Computed values

| crystal | space group | system | functional | remark | result |
|---|---|---|---|---|---|
| Y8AuGe5 | I-4 | As substituting for Ge (site 1 of 2), 1 in 10 | rev-vdW-DF2 | - | mean density of states in a window of roughly ±0.4 eV centred on EF 0.595 states/eV per atom |
| hexagonal Al₃NiCuIrY₃ | P6̄ | - | HSE06 | - | mean density of states in a window of roughly ±0.4 eV centred on EF 0.612 states/eV per atom |
| AlTa₃C₂ MAX phase | - | lithium-for-aluminum substitution (LiAl), substituted fraction x = 1/8 | HSE06 | - | mean density of states in a window of roughly ±0.4 eV centred on EF 0.236 states/eV per atom |
| tetragonal WNbGeSi₃ | P4mm | neutral silicon-on-niobium antisite (SiNb), 24-atom simulation cell | HSE06 | - | mean density of states in a window of roughly ±0.4 eV centred on EF 0.238 states/eV per atom |
| trigonal Nb₂ScBa₃O₉ | P3̄m1 | neutral barium vacancy (VBa) (site 2 of 2), 45-atom simulation cell | HSE06 | doubtful: the average over energy may be far from the value at the Fermi level itself, and can even change the other way | mean density of states in a window of roughly ±0.4 eV centred on EF 0.145 states/eV per atom |
| orthorhombic In₂Zn₃Ge₃N₈ | Cmm2 | - | LDA | - | mean density of states in a window of roughly ±0.4 eV centred on EF 0.080 states/eV per atom |
| La8SbPTe6 | C2/m | - | rMS-RPBEl | - | mean density of states in a window of roughly ±0.4 eV centred on EF 0.529 states/eV per atom |
| hexagonal AlGaTa₄C₂ | P6̄m2 | phosphorus-for-carbon substitution (PC), substituted fraction x = 1/8 | HSE06 | - | mean density of states in a window of roughly ±0.4 eV centred on EF 0.305 states/eV per atom |
| tetragonal Nb₂TaSi₂ | P4/mbm | - | HSE06 | - | mean density of states in a window of roughly ±0.4 eV centred on EF 0.430 states/eV per atom |
| tetragonal AlNiCo₂ | I4̄m2 | neutral aluminum-on-cobalt antisite (AlCo) (site 1 of 2), 32-atom simulation cell | PBEsol | - | mean density of states in a window of roughly ±0.4 eV centred on EF 1.037 states/eV per atom; spin polarization around the Fermi energy -48.35 %; M_tot per cell 18.39 μB; maximum atom-resolved spin moment 1.353 μB |
| trigonal MoTa₅N₆ | P31m | - | BEEF-vdW | - | mean density of states in a window of roughly ±0.4 eV centred on EF 0.322 states/eV per atom |
| Zr2Rh2Au | P4/mbm | Mo substituting for Zr, 1 in 12 | r²SCAN | - | mean density of states in a window of roughly ±0.4 eV centred on EF 0.655 states/eV per atom |
| monoclinic Au₄Nb₁₁Ca | Cc | distant pair | r²SCAN+SOC | - | mean density of states in a window of roughly ±0.4 eV centred on EF 0.953 states/eV per atom |
| HfNbMo2N4 | P3m1 | neutral Nb vacancy, 32-atom cell | HSE03 | - | mean density of states in a window of roughly ±0.4 eV centred on EF 0.395 states/eV per atom |
| triclinic WTa₂CN₂ | P1 | neutral tungsten vacancy (VW), 36-atom simulation cell | HSE06 | - | mean density of states in a window of roughly ±0.4 eV centred on EF 0.165 states/eV per atom |
| Hf4CrN3 | P63/mmc | Ti substituting for Hf (3-fold site), 4.17% Ti | r²SCAN | - | mean density of states in a window of roughly ±0.4 eV centred on EF 0.379 states/eV per atom; spin polarization around the Fermi energy 14.28 %; M_tot per cell 8.396 μB; maximum atom-resolved spin moment 3.055 μB |
| rhombohedral WVNb₂C₃ | R3m | neutral niobium interstitial (Nbᵢ), 28-atom simulation cell | PBEsol | doubtful: a label or description may not fit the structure that was computed | mean density of states in a window of roughly ±0.4 eV centred on EF 0.459 states/eV per atom |
| orthorhombic Pd₄SiP | Fddd | lead-for-silicon substitution (PbSi), substituted fraction x = 1/4 | r²SCAN | - | mean density of states in a window of roughly ±0.4 eV centred on EF 0.484 states/eV per atom |
| tetragonal Rh₂MoZr₃ | P4/mmm | neutral molybdenum-on-zirconium antisite (MoZr) (8-fold site), 24-atom simulation cell | SCAN | - | mean density of states in a window of roughly ±0.4 eV centred on EF 0.809 states/eV per atom |
| monoclinic Sn₂NbSe₅S | Cm | - | r²SCAN+D3(BJ)-ATM | - | mean density of states in a window of roughly ±0.4 eV centred on EF 0.262 states/eV per atom; mixing enthalpy with respect to C2/m NbSn₂S₆ and C2/m NbSn₂Se₆ -5.266 meV per atom |
| Ti2CoGa | P4/mmm | Ni substituting for Co, 1 in 8 | PBEsol | - | mean density of states in a window of roughly ±0.4 eV centred on EF 1.024 states/eV per atom |
| NbTi2Si3C6 | P3m1 | neutral Si vacancy (site 2 of 3), 48-atom cell | PBEsol | - | mean density of states in a window of roughly ±0.4 eV centred on EF 0.171 states/eV per atom |
| trigonal Al₆Cu₃Ru | P3m1 | - | PBEsol | - | mean density of states in a window of roughly ±0.4 eV centred on EF 0.221 states/eV per atom |
| rhombohedral ZrScP₂ | R3̄m | neutral nitrogen interstitial (Nᵢ), 52-atom simulation cell | HISS | - | mean density of states in a window of roughly ±0.4 eV centred on EF 0.251 states/eV per atom |
| orthorhombic AlWO₄ | Cmmm | - | r²SCAN-L | - | mean density of states in a window of roughly ±0.4 eV centred on EF 0.183 states/eV per atom |
| B1 HfC | - | rhodium-for-hafnium substitution (RhHf), substituted fraction x = 1/16 | PBEsol+SOC | - | mean density of states in a window of roughly ±0.4 eV centred on EF 0.236 states/eV per atom |
| tetragonal Co₈RuS₈ | I4/mmm | selenium-for-sulfur substitution (SeS) (4-fold site), substituted fraction x = 1/16 | r²SCAN | - | mean density of states in a window of roughly ±0.4 eV centred on EF 0.523 states/eV per atom |
| Hf7ZrN6 | Pm | - | HSE03 | - | mean density of states in a window of roughly ±0.4 eV centred on EF 0.277 states/eV per atom |
| cubic Cu₄PdMn | F4̄3m | rhenium-for-manganese substitution (ReMn), substituted fraction x = 1/4 | v2-sregTM | - | mean density of states in a window of roughly ±0.4 eV centred on EF 0.488 states/eV per atom; spin polarization around the Fermi energy -15.57 %; M_tot per cell 13.15 μB; maximum atom-resolved spin moment 3.952 μB |
| rhombohedral Sc₂PBi | R3̄m | - | r²SCAN+SOC | - | mean density of states in a window of roughly ±0.4 eV centred on EF 0.354 states/eV per atom |
| FeNbF6 | Fm-3m | neutral Fe-on-Nb antisite, 32-atom cell | LDA+U | - | mean density of states in a window of roughly ±0.4 eV centred on EF 0.550 states/eV per atom; spin polarization around the Fermi energy -67.34 %; M_tot per cell 18.97 μB; maximum atom-resolved spin moment 4.260 μB |
| tetragonal Ag₂Mo₅ | I4/mmm | zinc-for-silver substitution (ZnAg), 10% Zn doping | WC | doubtful: the cells may differ in a second way, such as a distortion that only some of them made, so their differences needn't come from the stated change | mean density of states in a window of roughly ±0.4 eV centred on EF 0.763 states/eV per atom |